Computed values

At the r²SCAN with HSE06 band edges level, a cerium substitutional on strontium in antiferrodistortive SrTiO3 (optimal growth conditions for forming the defect) (remark: further charges may be stable; By its imaginary polar vibration the perfect crystal would distort at 0 K, and these numbers are for the undistorted form) shows a formation energy ΔEf with the Fermi level at the center of the bandgap of -2.04 eV.
According to r²SCAN+rVV10 with HSE06 band edges, a cesium vacancy defect in Cs2Te2 (space group Pbam) (optimal growth conditions for forming the defect) (remark: further charges may be stable) has a formation energy ΔEf with the Fermi level at the center of the bandgap of 0.31 eV.
At the r²SCAN with HSE06 band edges level, a tantalum substitutional on cerium in ceria (CeO2) (space group Fm-3m) (optimal growth conditions for forming the defect) (remark: further charges may be stable) shows a formation energy ΔEf with the Fermi level at the center of the bandgap of 0.07 eV.
According to r²SCAN+rVV10 with HSE06 band edges, a nitrogen substitutional on sulfur in WMoS4 (space group P-3m1) (2d (1/3, 2/3, z) with z = 0.94, growth limit where the defect's ΔHf is lowest) has a formation energy ΔEf with the Fermi level at the center of the bandgap of 1.26 eV.
At the r²SCAN+rVV10 with HSE06 band edges level, a lanthanum substitutional on barium in BaAgSb (space group P6_3/mmc) (optimal growth conditions for forming the defect) shows a formation energy ΔEf with the Fermi level at the center of the bandgap of 0.73 eV.
According to r²SCAN with HSE06 band edges, a lithium substitutional on zinc in Cd2ZnO3 (space group Imm2) (optimal growth conditions for forming the defect) has a formation energy ΔEf with the Fermi level at the center of the bandgap of 1.51 eV.
According to r²SCAN with HSE06 band edges, F on O's site in BaAlNbO5 (space group C2/c) (site 8f at 0.2 0.43 0.9, in the growth that favours it most) (remark: further charges may be stable) has a formation energy ΔEf with the Fermi level at the center of the bandgap of -1.02 eV.
At the r²SCAN with HSE06 band edges level, hydrogen at an interstitial site in Sc4SeS5 (space group C2/m) (optimal growth conditions for forming the defect) shows a formation energy ΔEf with the Fermi level at the center of the bandgap of 0.02 eV.